r2SCAN+rVV10 run on vacuum-separated HfO₂ (001) slab containing 6 cation planes and constructed from the antipolar orthorhombic structure (space group Pbca), indexed on a 10.0 × 5.2 × 5.0 Å cell, bare, doped with 2 N for O and 1 O vacancy per 52 Å² cell, dopants in the outermost cation layer (remark: not checked against measurements) finished: dopant-induced mean bond-vector change of cation layer 1 (layers counted from the face near the dopants) = 0.38 angstrom, dopant-induced mean bond-vector change of cation layer 2 (layers counted from the face near the dopants) = 0.11 angstrom, dopant-induced mean bond-vector change of cation layer 3 (layers counted from the face near the dopants) = 0.03 angstrom, dopant-induced mean bond-vector change of cation layer 4 (layers counted from the face near the dopants) = 0.01 angstrom, dopant-induced mean bond-vector change of cation layer 5 (layers counted from the face near the dopants) = 0.00 angstrom, dopant-induced mean bond-vector change of cation layer 6 (layers counted from the face near the dopants) = 0.00 angstrom
r2SCAN+rVV10 run on Pca2_1 ZrO₂ (100) slab in vacuum (6 cation layers), polar axis c, 1×2 cell, bare, doped with 2 Y for Zr and 1 O vacancy per 51 Å² cell, dopants in the outermost cation layer (remark: not checked against measurements; the doped film is only metastable) finished: dopant-induced mean bond-vector change of cation layer 1 (layers counted from the face near the dopants) = 0.85 angstrom, dopant-induced mean bond-vector change of cation layer 2 (layers counted from the face near the dopants) = 0.38 angstrom, dopant-induced mean bond-vector change of cation layer 3 (layers counted from the face near the dopants) = 0.13 angstrom, dopant-induced mean bond-vector change of cation layer 4 (layers counted from the face near the dopants) = 0.03 angstrom, dopant-induced mean bond-vector change of cation layer 5 (layers counted from the face near the dopants) = 0.01 angstrom, dopant-induced mean bond-vector change of cation layer 6 (layers counted from the face near the dopants) = 0.01 angstrom
r2SCAN+rVV10 run on vacuum-separated Hf₀.₅Zr₀.₅O₂ (-111) slab containing 6 cation layers and constructed from the monoclinic structure (space group P21/c), Hf and Zr in alternate planes, bare, doped with 2 In for Hf and 1 O vacancy per 44 Å² cell, dopants in the outermost cation layer (remark: not checked against measurements) finished: dopant-induced mean bond-vector change of cation layer 1 (layers counted from the face near the dopants) = 0.40 angstrom, dopant-induced mean bond-vector change of cation layer 2 (layers counted from the face near the dopants) = 0.08 angstrom, dopant-induced mean bond-vector change of cation layer 3 (layers counted from the face near the dopants) = 0.02 angstrom, dopant-induced mean bond-vector change of cation layer 4 (layers counted from the face near the dopants) = 0.01 angstrom, dopant-induced mean bond-vector change of cation layer 5 (layers counted from the face near the dopants) = 0.00 angstrom, dopant-induced mean bond-vector change of cation layer 6 (layers counted from the face near the dopants) = 0.00 angstrom
r2SCAN+rVV10 run on Pca2_1 HfO₂ (010) slab in vacuum (6 cation layers), polar axis c, 2×1 cell, bare, doped with 1 La for Hf and 1 interstitial H per 53 Å² cell, dopants in the outermost cation layer at the face with the higher vacuum level before doping (remark: not checked against measurements) finished: mean doping-induced bond-vector change in cation layer 1 from the face with the higher pre-doping vacuum level = 0.32 angstrom, mean doping-induced bond-vector change in cation layer 2 from the face with the higher pre-doping vacuum level = 0.21 angstrom, mean doping-induced bond-vector change in cation layer 3 from the face with the higher pre-doping vacuum level = 0.08 angstrom, mean doping-induced bond-vector change in cation layer 4 from the face with the higher pre-doping vacuum level = 0.02 angstrom, mean doping-induced bond-vector change in cation layer 5 from the face with the higher pre-doping vacuum level = 0.01 angstrom, mean doping-induced bond-vector change in cation layer 6 from the face with the higher pre-doping vacuum level = 0.00 angstrom
r2SCAN+rVV10 run on a free-standing (001) film of 6 cation layers cut from monoclinic (P21/c) HfO2, 2×1 cell, bare, doped with 1 Zr for Hf per 53 Å² cell, dopants in the middle layers (remark: not checked against measurements) finished: average bond-vector distortion on doping, cation layer 1 from the surface, two-face average = 0.00 angstrom, average bond-vector distortion on doping, cation layer 2 from the surface, two-face average = 0.01 angstrom, average bond-vector distortion on doping, cation layer 3 from the surface, two-face average = 0.01 angstrom